Calculated properties

| crystal | space group | functional | result |
|---|---|---|---|
| LiCu2F4 | P2_1/m, #11 | r2SCAN shifted to the HSE06 gap | coefficient of direct absorption for 589 nm light 7.4 per μm; ideal solar conversion efficiency of a 0.5 micron thick PV cell without phonon-assisted absorption 15.5 % |
| Mn3FeO8 | P63mc | r2SCAN + spin-orbit coupling | Mn orbital moment for magnetization along the c axis -0.013 Bohr magnetons; Fe orbital moment for magnetization along the c axis 0.010 Bohr magnetons; orbital moment of Mn for a-axis magnetisation -0.012 Bohr magnetons; orbital moment of Fe for a-axis magnetisation 0.013 Bohr magnetons |
| Hg2PdNpO6 | C2/m, #12 | r2SCAN+U | zz component of the Hg electric-field-gradient tensor in its principal axis system -29.6 ×10²¹ V/m²; ηQ(Hg) 0.71; size of the Hg NMR quadrupolar coupling CQ 277 MHz; highest-frequency Hg NQR line 150 MHz |
| Ba2PtIrN2 | Pmmm | DFT-r2SCAN | daylight transmission at 10 nm thickness 54 % |